- B2 LaTl: r2SCAN (remark: without LO-TO splitting) top optical phonon 72 cm⁻¹
- tetragonal Ta₂NiRuSn₂ (space group I4̄2d): r2SCAN mean phonon frequency (Ta) 134 cm-1, mean phonon frequency (Ni) 219 cm-1, mean phonon frequency (Ru) 210 cm-1, mean phonon frequency (Sn) 159 cm-1
- orthorhombic K₂HgCl₄·H₂O (space group Pbam): r2SCAN mean on site force constant (K) 30 N/m, mean on site force constant (Hg) 104 N/m, mean on site force constant (O) 551 N/m, mean on site force constant (H) 274 N/m, mean on site force constant (Cl) 49 N/m
- monoclinic InGa₃N₄ (space group Cm): r2SCAN (remark: signs depend on the cell's orientation) piezoelectric strain coefficient (d31) 2.6 pC/N, piezoelectric strain coefficient (d32) -1.8 pC/N, piezoelectric strain coefficient (d33) -0.7 pC/N, piezoelectric strain coefficient (d35) -1.3 pC/N
- orthorhombic CaSi₂B₂O₈ (space group Pnma): r2SCAN strongest infrared line 933 cm-1, strongest infrared line's intensity 2302 km/mol, total infrared intensity 11325 km/mol, highest polar longitudinal frequency 1214 cm-1
- olivine-type Mg₂SnS₄, at 600 K: r2SCAN lattice thermal conductivity (a) 1.1 W/(m K), lattice thermal conductivity (b) 1.5 W/(m K), lattice thermal conductivity (c) 1.8 W/(m K)
- orthorhombic Na₂BO₂(OH) (space group Pnma), hole-type charge carriers: r²SCAN + SOC Seebeck coefficient at 300 K (doping 1e+18 per cm³) 728 μV/K, Seebeck coefficient at 300 K (doping 1e+19 per cm³) 530 μV/K, Seebeck coefficient at 300 K (doping 1e+20 per cm³) 333 μV/K, Seebeck coefficient at 300 K (doping 1e+21 per cm³) 150 μV/K
- orthorhombic LaC₆N₉ (space group Cmcm): r2SCAN mean phonon frequency (La) 124 cm-1, mean phonon frequency (C) 843 cm-1, mean phonon frequency (N) 583 cm-1
- RbNaO (space group P4/nmm), at 300 K: r2SCAN frequency below which heat is carried (50%) 89 cm-1, frequency below which heat is carried (90%) 268 cm-1
- 18H-SiC (space group P3m1): r2SCAN (remark: signs depend on the cell's orientation) ions' part of the Pockels coefficient (r51) -0.25 pm/V, ions' part of the Pockels coefficient (r13) -0.28 pm/V, ions' part of the Pockels coefficient (r33) 0.71 pm/V, ions' part of the Pockels coefficient (r22) 0.00 pm/V
- tetragonal Pd₅InAs (space group P4/mmm), conduction electrons: r²SCAN + SOC (remark: The undoped crystal's own electrons and holes change the coefficient by 10 μV/K or more up to 10²¹ per cm³ at 300 K, up to 10²¹ at 600 K and up to 10²¹ at 900 K, and the second set's often at heavier doping and lower temperature too. Those values hang on the overlap, and on giving electrons and holes the same relaxation time. r2SCAN can close a real gap) highest power factor over relaxation time (300 K) 0.12 ×10¹⁰ W/(m K² s), highest power factor over relaxation time (600 K) 0.93 ×10¹⁰ W/(m K² s), highest power factor over relaxation time (900 K) 2.8 ×10¹⁰ W/(m K² s)
- monoclinic BaWN₃ (space group C2/m), hole-type charge carriers: r²SCAN + SOC (remark: The undoped crystal's own electrons and holes change the coefficient by 10 μV/K or more up to 10¹⁸ per cm³ at 900 K, and the second set's often at heavier doping and lower temperature too. Those values hang on the gap, and on giving electrons and holes the same relaxation time. r2SCAN usually makes a gap too narrow. HSE06 gives these bands a gap of 2.02 eV) Seebeck coefficient at 600 K (doping 1e+18 per cm³) 779 μV/K, Seebeck coefficient at 600 K (doping 1e+19 per cm³) 580 μV/K, Seebeck coefficient at 600 K (doping 1e+20 per cm³) 383 μV/K, Seebeck coefficient at 600 K (doping 1e+21 per cm³) 192 μV/K
- Al2SiTe (space group I-42d), electrons: r²SCAN + SOC Seebeck coefficient at 600 K (doping 1e+18 per cm³) -583 μV/K, Seebeck coefficient at 600 K (doping 1e+19 per cm³) -386 μV/K, Seebeck coefficient at 600 K (doping 1e+20 per cm³) -199 μV/K, Seebeck coefficient at 600 K (doping 1e+21 per cm³) -68 μV/K
- MnO2 (space group P42/m): HSE06 electronic permittivity 5.09, refractive index 2.26, birefringence 0.387, reflectance below the gap 0.149, electronic polarisability 5.74 Å³ per formula unit [experiment: MnO2 (pyrolusite, P42/mnm): refractive index = 2.4 (at 589 nm)]
- HfCuGe2 (space group P4/nmm): PBEsol + SOC phonon energy below which half of the resistivity at 77 K lies 15 meV
- triclinic CuS₂O₇ (space group P1̄): r2SCAN rms displacement at 298 K (O, a) 0.139 Å, rms displacement at 298 K (O, b) 0.130 Å, rms displacement at 298 K (O, c) 0.134 Å